Simulation summary

| formula | symmetry | system | functional | remark | result |
|---|---|---|---|---|---|
| reaction Rh(CH2CHCH2)3(g) + 21/2 H2(g) → Rh(s) + 9 CH4(g) | - | - | ωB97M(2) with measured sublimation enthalpies | the same calculation in ωB97M-V missed its lab check | ΔH_r at 298 K -9.68 eV |
| C₇H₄NO₄⁻ in aqueous solution | - | singlet, protonated at ring N; ligand, in any protonation state: dipicolinate | B3LYP-D4/C-PCM with 12 explicit outer waters | - | mean number of H-bonds donated by the solute to the outer waters 0.0; mean number of hydrogen bonds donated to the solute by outer-shell water molecules 6.3 |
| amorphous multicomponent oxide with In, Ga and Zn cations in a mole ratio of 1:1:2 | - | 90 O atoms, quenched, defect-free, sample ID 2 | HSE06 on r2SCAN geometries | such values missed their lab check; a learned potential made the glass | mean absolute ¹⁷O NQCC (C_Q) over all O nuclei 3.66 MHz; mean absolute value of C_Q (e²qQ/h) for ¹⁷O at the 41 sites bound to 3 metal centres 4.87 MHz; mean absolute value of C_Q (e²qQ/h) for ¹⁷O at the 49 sites bound to 4 metal centres 2.65 MHz |
| W_Ta substitutional defect in amorphous Ir₄₅Ta₅₅ | - | mean value over the sites sampled | DFT (r2SCAN) | not checked against measurements; a learned potential made the glass; only 2 sites gave a value; sites were chosen for an easy hop of the host's atom | attractive interaction energy with a neighbouring Ta vacancy (negative if repulsive) -0.56 eV; energy barrier for hopping into an adjacent Ta vacancy 1.06 eV |
| polar orthorhombic (Pca21) Hf0.5Zr0.5O2 with Ga on 12.5% of the cation sites and Ta on 12.5% of the cation sites | - | stress-free, one quasi-random Hf12Zr12Ga4Ta4O64 cell, single domain, axis 1 the long one and 3 along the polarization as counted from fluorite | DFT (PBEsol) | not checked against measurements; functionals disagree widely | piezoelectric coefficient e33 -1.90 C/m2 |
| Cu native-oxide surrogate, Cu₂O(100) with 5.6 bridging OH per square nanometer | - | reaction Ru(acac)2(CO)2 → Ru(acac)(CO)2* + acac* (Ru(acac)2(CO)2 = bis(acetylacetonato)dicarbonylruthenium), 1.43 nm² of surface per supercell | rev-vdW-DF2//r2SCAN+rVV10 | not checked against measurements | adsorbed-product state energy with respect to the isolated reactants 0.13 eV |
| ZB Al₀.₆₇Sc₀.₃₃N:Mg (Mg on 6.25% of cation sites, compensating V_N on 2.08% of N sites) | - | σ = 0, single SQS configuration, Al₂₉Sc₁₆Mg₃N₄₇ | r2SCAN+rVV10 | - | CN_eff(Al) 3.9; average bond length l_av of Al 1.904 Å; CN_eff(Sc) 4.0; average bond length l_av of Sc 2.075 Å; CN_eff(Mg) 3.6; average bond length l_av of Mg 2.051 Å |
| gas-phase reaction Ga(NEtMe)3 → GaH(NEtMe)2 + MeN=CHMe | - | - | transition-state theory on PBE0-D3(BJ) | not checked against measurements | base-10 logarithm of the high-pressure limiting rate constant (in s⁻¹) at 200 °C -5.0; base-10 logarithm of the high-pressure limiting rate constant (in s⁻¹) at 300 °C -1.9; base-10 logarithm of the high-pressure limiting rate constant (in s⁻¹) at 400 °C 0.3 |
| O_i point defect near the interface of a-Al₂O₃ on a-InGaZn₄O₇ | - | 7.0 Å into the amorphous InGaZn4O7 from interface 2, bonded to 1 In + 3 Zn at charge +2, bonded to 1 Ga + 2 In + 1 Zn at charge -2 | HISS | one site in one model; a metastable level in HSE06; the glass itself may hold the carrier; the defect moves or rebonds away from this site; the same calculation in HSE06 missed its lab check | ε(0/-1) − E_VBM, a-InGaZn₄O₇ 2.41 eV |
| otherwise Cl-terminated Ge(001)-(2×1) | - | reaction SiHCl3(g) → SiHCl2* + Cl* (dissociative adsorption) at the two atoms of one dimer (bare Ge and bare Ge), slab model with a 2.56 nm² lateral cell | HSE06-D3(BJ)//r2SCAN+rVV10 with a ωB97M-V cluster correction | r2SCAN+rVV10 missed its lab check on barriers | E_a from the adsorbed state 0.87 eV; apparent activation energy (TS relative to the separated reactants) 0.05 eV; E_a,rev 1.46 eV; overall activation energy, largest rise from any state to a later one 0.87 eV |
| additional H atom in a-Ti₃₅Al₁₅N₅₀ | - | averaged over structural models, ZPE neglected | RPBE on rescaled r2SCAN geometries | not checked against measurements; one hop may have a higher saddle; for H in metallic glasses such barriers are mostly above the measured ones; a learned potential made the glass | permeation activation energy (per atom, referenced to gas-phase H₂) 1.42 eV; energy barrier to diffusion E_diff 1.82 eV |
| low-density non-crystalline InGaZnO₄ (mass density 5.53 g/cm³) | - | In atom (bonded to 6 O; to 5 O without the defect; 2.75 Å from the defect) at interstitial H (charge -1; as a hydroxyl; nearest metals Zn at 2.4 Å, Ga at 2.4 Å, Ga at 2.5 Å, Ga at 2.6 Å and In at 2.7 Å) | HSE06 on r2SCAN geometries | such values missed their lab check, which had only other elements; a learned potential made the glass; metals trap two of the electrons, and in HSE06 such forms are almost never as stable as charge +1; includes a lasting rearrangement of the glass | ¹¹⁵In NMR quadrupolar coupling parameter C_Q -220 MHz |
| non-resonant production of the Ir⁺/Br⁻ ion pair by electron impact on gaseous IrBr | - | - | CCSD(T)//ωB97X-D3(BJ) | not checked against measurements; a ground state's spin is unsure | thermochemical threshold at 0 K 8.40 eV |
| release of one mole of GaC₆H₁₆N gas from 1/2 mol of crystalline Ga₂(NiPr₂)₂H₄ | - | hypothetical C2/c molecular crystal with 2 formula units in the primitive cell, packing taken from the Al analog | r2SCAN-D4//rev-vdW-DF2 | the same calculation in rev-vdW-DF2 missed its lab check on differences between like compounds | electronic sublimation energy (no vibrational corrections) 128.1 kJ mol⁻¹; sublimation enthalpy ΔH_sub at 298 K 121.5 kJ mol⁻¹ |
| gaseous WMe4 | - | name: tetramethyltungsten | binary-encounter-Bethe (BEB) theory on Hartree-Fock orbitals with an ωB97M-V threshold | not checked against measurements; Hartree-Fock's electronic state may differ from DFT's | electron-impact TICS at 50 eV 17.5 Å²; electron-impact TICS at 70 eV 18.3 Å²; electron-impact TICS at 100 eV 17.6 Å²; electron-impact TICS at 200 eV 13.7 Å²; electron-impact TICS at 500 eV 7.95 Å²; electron-impact TICS at 1000 eV 4.79 Å² |
| O vacancy in amorphous HfO₂ stack with TiN(001) electrodes and 5.2 extra O per nm² | - | distance to the outermost electrode plane 4.2 Å, interface 1, in am-HfO₂, coordination 4 Hf, sheet density 8.6×10¹³ cm⁻² | DFT (r2SCAN) | one site in one model; includes a wider rearrangement of the stack; only its sign was checked against measurements | electron injection barrier shift (positive = EWF increase) -0.45 eV |
| gas-phase dissociation HNsBu2⁺ → NsBu2⁺ (rearranged) + H | - | parent molecule: di-sec-butylamine | ωB97M-V//ωB97X-D3(BJ) | not checked against measurements | dissociation energy D_0 0.80 eV |
| Cu(111) (clean surface) | - | reaction HfCp(NMe2)3 → C11H22HfN3* + H* (by C-H scission; HfCp(NMe2)3 = (cyclopentadienyl)tris(dimethylamido)hafnium) at a full inhibitor layer of 2,2,6,6-tetramethyl-3,5-heptanedione (enol) (bound by Hthd → C11H19O2* + ½ H2; 1.3 per nm²), less one molecule per cell,, 1.48 nm² of surface per supercell | optB88-vdW//r2SCAN+rVV10 | not checked against measurements; the inhibitors move aside, over an unknown barrier | apparent barrier (transition state vs. separated reactants) -0.81 eV; activation barrier relative to the adsorbed state 0.77 eV; E_TS(inhibited) − E_TS(uninhibited), each at its best site -0.27 eV |
| gas-phase oxidative insertion of Rh(Me-amd)(CO)₂ into SiH₄ to form RhH(Me-amd)(SiH₃)(CO)₂ | - | Me-amd: N,N'-dimethylacetamidinate | PBE0-D3(BJ)//ωB97X-D3(BJ) | the same calculation in ωB97M-V missed its lab check on activation energies | activation enthalpy at 298 K relative to the separated reactants on the singlet surface 38.5 kJ mol⁻¹ |
| decomposition of surface-bound CH₃C(O)CHCCH₂ to surface-bound CH₃C(CH)O and CH₂C on silicon-terminated NiSi₂(111) | - | - | optB88-vdW//rev-vdW-DF2 | the same calculation in rev-vdW-DF2 missed its lab check | forward activation barrier from the adsorbed reactant 1.41 eV; E_TS relative to the gas-phase reactant -1.41 eV |
| bilayer van der Waals heterostructure of SnS₂ on GaS with parallel AbbA CaB stacking | - | anion positions in capital letters, lowest plane first, strained to remove the lattice mismatch | r2SCAN+rVV10 | not checked against measurements | ΔE relative to the AbbA BcA configuration 3.40 meV per unit cell; distance from the top atomic plane of the lower layer to the bottom atomic plane of the upper layer 3.148 Å; electrostatic potential difference (vacuum above minus vacuum below) 2.6 mV; interlayer shear mode frequency in the rigid-layer approximation 16.3 cm-1; interlayer breathing mode frequency in the rigid-layer approximation 30.1 cm-1; electron transfer between the layers (positive when the upper layer gains electrons) 0.09 ×10¹² cm⁻² |
| Σ57 (445)[1-10] symmetric tilt grain boundary in fcc Ir | - | - | DFT (r2SCAN) | this method missed its lab check | grain-boundary energy γ_GB 1.447 J/m²; areal excess volume 0.24 Å |
| the gas-phase ion-pair formation e⁻ + BCl3(AsH3) → BCl3⁻ + AsH3⁺ + e⁻ | - | - | ωB97M-V//ωB97X-D3(BJ) | not checked against measurements | thermochemical threshold at 0 K 9.22 eV |
| O₄Pd₃Sr | Pm-3n | at the r2SCAN equilibrium geometry | r2SCAN + spin-orbit coupling | it has a gap, or nearly one, in some functional, so may be no metal | ballistic conductance per unit area across the (001) plane 0.0543 ×10¹⁵ S/m²; ballistic conductance per unit area across the (110) plane 0.0540 ×10¹⁵ S/m²; ballistic conductance per unit area across the (111) plane 0.0544 ×10¹⁵ S/m² |
| tetragonal P42/nmc Hf₀.₅Zr₀.₅O₂ with Sc substituting 6.25% of the cation sites and charge-compensating vacancies on 1.56% of the O sites | - | epitaxially strained to the (111) plane of the polar phase at -3% biaxial strain, in its own lowest-energy orientation, single Hf₁₅Zr₁₅Sc₂O₆₃ SQS | DFT (PBEsol) | not checked against measurements; the tetragonal cell is distorted, and is tetragonal only on average | mean electronic dielectric constant 5.13 |
| bixbyite In2O3 | Ia-3 | Sc on In's site, on the In site with 6 O neighbours at a mean 2.19 Å, net spin 1 μB at charge +1 and 0 μB at charge 0 | HISS | the host itself traps this carrier about as well; this method missed its lab check | donor level (1+/0) above E_v 0.62 eV; donor level (1+/0) below E_c 2.92 eV |
| divanadium nitride | P-31m | vacancy-mediated Al diffusion, V-site substitutional–vacancy pair, vacancy also on the V site | PBEsol on r2SCAN geometries | not checked against measurements | binding energy of the solute–vacancy pair (positive values mean binding) 0.14 eV |
| reaction Ru(Me-amd)2* + O* → Ru(Me-amd)* + CH3NC(CH3)(O)NCH3* on Ru(10-15) | - | Me-amd: N,N'-dimethylacetamidinate | harmonic transition-state theory on RPBE//rev-vdW-DF2 | the saddle is only one stage's, and another may be higher; the barrier may be too low, as DFT didn't follow the whole path; the barrier may be far too high, as the path may not begin at the reactant's lowest pose; DFT didn't follow the whole path | base-10 logarithm of the per-site forward rate constant in s⁻¹ at 200 °C and unit coverages -10.8; base-10 logarithm of the per-site forward rate constant in s⁻¹ at 300 °C and unit coverages -6.8; base-10 logarithm of the per-site forward rate constant in s⁻¹ at 400 °C and unit coverages -3.9; log10 of the reverse rate constant in s⁻¹ at 300 °C, per site at unit coverages 6.7 |
| gas-phase dissociative electron attachment e⁻ + AsCl2(OEt) → AsCl2 + OEt⁻ | - | - | ωB97M-V//ωB97X-D3(BJ) | not checked against measurements | thermochemical threshold at 0 K 1.58 eV |
| potassium–barium neutral-atom pair in isolation | - | energy: CM frame, scattering: classical, potential: repulsive part, state: lowest found | scalar-relativistic LDA | not checked against measurements | momentum-transfer cross section at 100 eV 5.10 Å²; momentum-transfer cross section at 300 eV 2.96 Å²; momentum-transfer cross section at 1000 eV 1.45 Å²; momentum-transfer cross section at 3000 eV 0.719 Å² |
| cleavage of the Si–O bond by H₂O₂ (O–O bond retained) in water for the Si(OH)₂F-OSiH₃ cluster model of SiO₂ | - | 3 extra explicit H2O, [etchant] = 1 M, associative pathway | ωB97M-V/C-PCM//B3LYP-D4 | this method missed its lab check; the change with temperature is unreliable | log10 of the Eyring rate constant per bond (s⁻¹) at 80 °C and 1 M etchant -0.8 |
| wurtzite zinc oxide | - | oxygen divacancy, charge +1, spin 1/2, about C1 symmetry, nucleus: O with 4 Zn at 1.94 to 1.99 Å, 1.94 Å from the atom with the most spin, mean of 2 alike | hybrid DFT (HSE06) | this charge is never the stable one | ¹⁷O isotropic hyperfine coupling constant -19.1 MHz; ¹⁷O axial hyperfine parameter b with A∥ = a + 2b -4.01 MHz; eQV_zz/h at the ¹⁷O nucleus -0.90 MHz; quadrupolar asymmetry parameter η_Q 0.16; N↑ − N↓ in the atom's Voronoi cell 0.026 electrons; s-orbital spin population in the atom's PAW sphere 0.002 electrons |